Simulation summary

Compound	System	Method	Remark	Result
methylated silica glass (SiCOH) with three Si atoms per methyl group (simulation cell Si30C10O55H30)	one NO molecule, at one cell's bottleneck, centred 1.66 Å from the nearest atom of the undisturbed glass, closest contact N to H 2.18 Å, at the transition state	r2SCAN+rVV10	the glass is a bond-switching model; the search can miss sites where the gas takes an electron or reacts; the barrier is only a lower bound for its path; the top is approximate, as no saddle converged	harmonic wavenumber of the guest with the glass held still (highest mode) 1970 cm-1; harmonic wavenumber of the guest with the glass held still (2nd highest mode) 200 cm-1; harmonic wavenumber of the guest with the glass held still (3rd highest mode) 170 cm-1; harmonic wavenumber of the guest with the glass held still (4th highest mode) 160 cm-1; harmonic wavenumber of the guest with the glass held still (5th highest mode) 120 cm-1
carbon-doped oxide (SiCOH) with two CH3 for every three Si (amorphous Si27C18O45H54 model)	one He atom, at one cell's lowest site, centred 2.35 Å from the nearest atom of the undisturbed glass, closest contact He to H 2.47 Å, at rest	r2SCAN+rVV10	the glass is a bond-switching model	harmonic wavenumber of the guest with the glass held still (highest mode) 140 cm-1; harmonic wavenumber of the guest with the glass held still (2nd highest mode) 100 cm-1; harmonic wavenumber of the guest with the glass held still (3rd highest mode) 60 cm-1
H-free a-SiO_xC_y with 9 at.% C (cell composition Si42C10O64)	one NH3 molecule, at one cell's bottleneck, in a ring of 9 Si, 2 C and 7 O atoms, centred 1.57 Å from the nearest atom of the undisturbed glass, closest contact H to O 1.70 Å, at the transition state	r2SCAN+rVV10	the glass is a bond-switching model; for the intact gas, which may also react with the glass	harmonic wavenumber of the guest with the glass held still (highest mode) 3570 cm-1; harmonic wavenumber of the guest with the glass held still (2nd highest mode) 3470 cm-1; harmonic wavenumber of the guest with the glass held still (3rd highest mode) 3380 cm-1; harmonic wavenumber of the guest with the glass held still (4th highest mode) 1630 cm-1; harmonic wavenumber of the guest with the glass held still (5th highest mode) 1600 cm-1; harmonic wavenumber of the guest with the glass held still (6th highest mode) 1380 cm-1
bond-switching model of amorphous SiO2 at normal density	one NH3 molecule, at one cell's lowest site, centred 2.31 Å from the nearest atom of the undisturbed glass, closest contact N to Si 2.05 Å, at rest	r2SCAN+rVV10	the glass is a bond-switching model	harmonic wavenumber of the guest with the glass held still (7th highest mode) 740 cm-1; harmonic wavenumber of the guest with the glass held still (8th highest mode) 730 cm-1; harmonic wavenumber of the guest with the glass held still (9th highest mode) 350 cm-1; harmonic wavenumber of the guest with the glass held still (10th highest mode) 230 cm-1; harmonic wavenumber of the guest with the glass held still (11th highest mode) 230 cm-1; harmonic wavenumber of the guest with the glass held still (12th highest mode) 180 cm-1
hydrogenated amorphous silicon carbonitride (SiCN:H) with 39% H (modelled as Si36N22C28H54)	one CO2 molecule, at one cell's bottleneck, in a ring of 13 Si, 10 C and 3 N atoms, centred 1.98 Å from the nearest atom of the undisturbed glass, closest contact O to H 2.27 Å, at the transition state	r2SCAN+rVV10	the glass is a bond-switching model; for the intact gas, which may also react with the glass	harmonic wavenumber of the guest with the glass held still (7th highest mode) 130 cm-1; harmonic wavenumber of the guest with the glass held still (8th highest mode) 50 cm-1
amorphous SiOCN with 11% H (modelled as Si40O40N18C10H14)	one NO molecule, at one cell's lowest site, centred 3 Å from the nearest atom of the undisturbed glass, closest contact O to H 2.45 Å, at rest	r2SCAN+rVV10	the glass is a bond-switching model; the search can miss sites where the gas takes an electron or reacts	harmonic wavenumber of the guest with the glass held still (highest mode) 1960 cm-1; harmonic wavenumber of the guest with the glass held still (2nd highest mode) 130 cm-1; harmonic wavenumber of the guest with the glass held still (3rd highest mode) 90 cm-1; harmonic wavenumber of the guest with the glass held still (4th highest mode) 80 cm-1; harmonic wavenumber of the guest with the glass held still (5th highest mode) 60 cm-1; harmonic wavenumber of the guest with the glass held still (6th highest mode) 40 cm-1
hydrogenated amorphous silicon carbide (SiC:H) with 42% H (modelled as Si40C44H60)	one CH4 molecule, at one cell's lowest site, centred 2.24 Å from the nearest atom of the undisturbed glass, closest contact H to H 2.03 Å, at rest	r2SCAN+rVV10	the glass is a bond-switching model	harmonic wavenumber of the guest with the glass held still (highest mode) 3200 cm-1; harmonic wavenumber of the guest with the glass held still (2nd highest mode) 3180 cm-1; harmonic wavenumber of the guest with the glass held still (3rd highest mode) 3150 cm-1; harmonic wavenumber of the guest with the glass held still (4th highest mode) 3040 cm-1; harmonic wavenumber of the guest with the glass held still (5th highest mode) 1540 cm-1; harmonic wavenumber of the guest with the glass held still (6th highest mode) 1530 cm-1